Simulation summary

At the r2SCAN level, MgLa₂Ag in Fm-3m shows a density of 5.730 g/cm³, a mean distance to the nearest neighbour of 3.379 Å, a lattice constant a of 7.804 Å and a mean distance from the La site to its 8 nearest neighbours of 3.379 Å.

At the r2SCAN level, KLiZnTe2 in I-4m2 shows a density of 4.238 g/cm³, a mean distance to the nearest neighbour of 2.929 Å, a lattice constant a of 4.386 Å, a lattice constant c of 14.93 Å and a mean distance from the Te site to its 4 nearest neighbours of 2.722 Å.

At the r2SCAN level, BaSrSc4S4Se4 in C222 shows a density of 3.455 g/cm³, a mean distance to the nearest neighbour of 2.601 Å, a lattice constant a of 6.814 Å, a lattice constant b of 11.00 Å, a lattice constant c of 10.88 Å and a mean distance from Ba to its 8 nearest neighbours of 3.333 Å.

At the r2SCAN level, Mg₃Cd₂ZnTe₆ in P3m1 shows a density of 4.673 g/cm³, a mean distance to the nearest neighbour of 2.770 Å, a lattice constant a of 4.546 Å, a lattice constant c of 22.41 Å and a mean distance from the Te site to its 4 nearest neighbours of 2.790 Å.

According to r2SCAN, CaMg₂In₂N₄ in Cm has a density of 4.795 g/cm³, a mean distance to the nearest neighbour of 2.128 Å, a lattice constant a of 11.63 Å, a lattice constant b of 3.495 Å, a lattice constant c of 8.428 Å and a β of the conventional cell of 130.8 °.

At the r2SCAN level, K2TlTaSe4 in I-42m shows a density of 5.026 g/cm³, a mean distance to the nearest neighbour of 2.732 Å, a lattice constant a of 8.039 Å, a lattice constant c of 7.970 Å and a mean distance from the K site to its 4 nearest neighbours of 3.313 Å.

According to r2SCAN, BaSrPd₂Al₄ in Amm2 has a density of 4.794 g/cm³, a mean distance to the nearest neighbour of 2.706 Å, a lattice constant a of 7.462 Å, a lattice constant b of 4.281 Å, a lattice constant c of 11.83 Å and a mean distance from the Sr site to its first shell of neighbours of 3.145 Å.

At the r2SCAN level, TaVWSi₆ in Fmm2 shows a density of 7.962 g/cm³, a mean distance to the nearest neighbour of 2.587 Å, a lattice constant a of 4.542 Å, a lattice constant b of 7.899 Å, a lattice constant c of 13.58 Å and a mean distance from the V site to its 10 nearest neighbours of 2.611 Å.